Calculated properties

r2SCAN+rVV10 predicts that a vacuum-separated HfO2 (101) slab containing 8 cation planes and constructed from the non-centrosymmetric orthorhombic structure (space group Pca2_1) (polar along c, 1 O removed from each face per 36 Å² cell and 2 Cl added per O removed, polarity labels refer to the as-cut slab) (remark: not checked against measurements; the film left that phase as it relaxed, and what it became depends on the search) has a mean bond length in cation layer 1 (counted from the polarization's positive face) of 2.155 Å, a mean bond length in cation layer 2 (counted from the polarization's positive face) of 2.122 Å, a mean bond length in cation layer 3 (counted from the polarization's positive face) of 2.127 Å, a mean bond length in cation layer 4 (counted from the polarization's positive face) of 2.128 Å, a mean bond length in cation layer 5 (counted from the polarization's positive face) of 2.128 Å and a mean bond length in cation layer 6 (counted from the polarization's positive face) of 2.127 Å. r2SCAN+rVV10 predicts that a free-standing (011) film of 8 cation layers cut from polar orthorhombic (Pca21) ZrO2 (polar axis c, at -1.5% biaxial strain, with 1 × (OH⁻ added on the positive face and H⁺ added on the negative face) per 37 Å² cell) (remark: not checked against measurements) has a mean bond length in cation layer 1 (counted from the polarization's positive face) of 2.085 Å, a mean bond length in cation layer 2 (counted from the polarization's positive face) of 2.128 Å, a mean bond length in cation layer 3 (counted from the polarization's positive face) of 2.142 Å, a mean bond length in cation layer 4 (counted from the polarization's positive face) of 2.139 Å, a mean bond length in cation layer 5 (counted from the polarization's positive face) of 2.138 Å and a mean bond length in cation layer 6 (counted from the polarization's positive face) of 2.138 Å. r2SCAN+rVV10 gives a vacuum-separated Hf0.5Zr0.5O2 (101) slab containing 8 cation planes and constructed from the non-centrosymmetric orthorhombic structure (space group Pca2_1) (1×2 slab, polar along c, layer-by-layer Hf/Zr ordering, each 74 Å² cell carrying 3 added F⁻ on its positive face and 3 F in place of O on its negative face) (remark: not checked against measurements) a mean bond length in cation layer 1 (counted from the polarization's positive face) of 2.051 Å, a mean bond length in cation layer 2 (counted from the polarization's positive face) of 2.149 Å, a mean bond length in cation layer 3 (counted from the polarization's positive face) of 2.155 Å, a mean bond length in cation layer 4 (counted from the polarization's positive face) of 2.159 Å, a mean bond length in cation layer 5 (counted from the polarization's positive face) of 2.139 Å and a mean bond length in cation layer 6 (counted from the polarization's positive face) of 2.140 Å.